Within HSE06 on r2SCAN geometries, an O atom (bonded to 1 In, 1 Ga and 1 Zn at 1.81 to 2.10 Å) in low-density amorphous InGaZnO4 (5.24 g/cm³) (quenched sample no. 1, free of defects) (remark: such values missed their lab check; a learned potential made the glass) is found to have a quadrupole coupling C_Q of ¹⁷O of 5.45 MHz.

An O atom (bonded to 1 Ga and 2 Zn at 1.83 to 2.00 Å) in amorphous mixed oxide of indium, gallium and zinc in the atomic proportions 1:2:1 (quenched sample no. 4, free of defects) was studied in LAK on r2SCAN geometries (remark: such values missed their lab check; a learned potential made the glass), where its quadrupole coupling C_Q of ¹⁷O equals 3.78 MHz.

An O atom (bonded to 1 Ga and 2 Zn; 3.14 Å from the defect) at an O vacancy (charge +2; the missing O was bonded to 1 In, 1 Ga and 1 Zn; nearest metals Zn at 2.4 Å, In at 2.5 Å, Ga at 2.8 Å, Zn at 3.1 Å and Zn at 3.3 Å) in amorphous mixed oxide of indium, gallium and zinc in the atomic proportions 1:3:2 was studied in HSE06 on r2SCAN geometries (remark: such values missed their lab check; a learned potential made the glass; the sign means little, as η is near 1), where its quadrupole coupling C_Q of ¹⁷O equals -4.46 MHz.

An O atom (bonded to 1 In and 3 Zn; 3.31 Å from the defect) at interstitial H (charge +1; as a hydroxyl; nearest metals In at 2.5 Å, Zn at 2.5 Å, In at 2.7 Å, In at 2.7 Å and Zn at 2.7 Å) in amorphous mixed oxide of indium, gallium and zinc in the atomic proportions 1:1:2 was studied in LAK on r2SCAN geometries (remark: such values missed their lab check; a learned potential made the glass), where its quadrupole coupling C_Q of ¹⁷O equals 2.21 MHz.

Within r²SCAN, an O atom (bonded to 3 In; 3.93 Å from the defect) at an O vacancy holding one H (charge -1; as H on metal; the missing O was bonded to 2 In and 1 Zn; nearest metals In at 2.0 Å, Zn at 2.3 Å, In at 2.5 Å, Ga at 2.8 Å and Ga at 3.4 Å) in amorphous In-Ga-Zn oxide (In:Ga:Zn = 3:2:1) (remark: such values missed their lab check; a learned potential made the glass; it may ionize in a larger cell; metals trap two of the electrons, and in HSE06 such forms are almost never as stable as charge +1) is found to have a quadrupole coupling C_Q of ¹⁷O of 4.60 MHz and a field-gradient asymmetry η of 0.44.

An O atom (bonded to 3 Ga at 1.83 to 1.97 Å) in amorphous Ga-Zn oxide (Ga:Zn = 5:1) (defect-free, quenched sample 2) was studied in HSE06 on r2SCAN geometries (remark: such values missed their lab check; a learned potential made the glass), where its quadrupole coupling C_Q of ¹⁷O equals 5.16 MHz.

An O atom (bonded to 2 In and 2 Zn; 2.78 Å from the defect) at an O vacancy holding one H (charge +1; as H on metal; the missing O was bonded to 3 In and 1 Zn; nearest metals In at 2.1 Å, In at 2.3 Å, Zn at 2.3 Å, In at 2.4 Å and Zn at 3.2 Å) in amorphous In-Ga-Zn oxide (In:Ga:Zn = 4:2:3) was studied in LAK on r2SCAN geometries (remark: such values missed their lab check; a learned potential made the glass), where its quadrupole coupling C_Q of ¹⁷O equals 2.43 MHz.

Within r²SCAN, an O atom (bonded to 3 Zn; 2.51 Å from the defect) at interstitial H (charge -1; as H on metal; nearest metals Zn at 1.5 Å, Zn at 1.9 Å, Zn at 2.3 Å, In at 2.7 Å and Zn at 3.3 Å) in amorphous mixed oxide of indium, gallium and zinc in the atomic proportions 2:1:2 (remark: such values missed their lab check; a learned potential made the glass; usually not the lowest form at this charge; includes a lasting rearrangement of the glass) is found to have a quadrupole coupling C_Q of ¹⁷O of 3.63 MHz and a field-gradient asymmetry η of 0.85.

An O atom (bonded to 4 In at 2.06 to 2.18 Å) in In2O3 in the amorphous phase (quenched sample no. 2, free of defects) was studied in HSE06 on r2SCAN geometries (remark: such values missed their lab check; a learned potential made the glass), where its quadrupole coupling C_Q of ¹⁷O equals 1.51 MHz.

Within r²SCAN, an O atom (bonded to 2 Ga and 1 Zn; 3.08 Å from the defect) at an O vacancy holding one H (charge +1; as H on metal; the missing O was bonded to 2 Ga and 1 Zn; nearest metals Ga at 1.7 Å, Zn at 2.9 Å, Ga at 3.0 Å, Zn at 3.4 Å and Zn at 3.4 Å) in a-GaZnO (Ga:Zn = 1:2) (remark: such values missed their lab check; a learned potential made the glass) is found to have a quadrupole coupling C_Q of ¹⁷O of -3.55 MHz and a field-gradient asymmetry η of 0.88.